Simulation summary

According to DFT-r2SCAN, CaHfAs<sub>2</sub> in R-3m has a magnetic moment per atom of 0.0 μB per atom.
At the DFT-r2SCAN level, Ba2SrIn2O6 in I4/mmm shows a crystallographic density D<sub>x</sub> of 6.26 g/cm3, an energy relative to competing phases of -1 meV per atom and a crystal binding energy relative to isolated atoms of 4.97 eV atom⁻¹.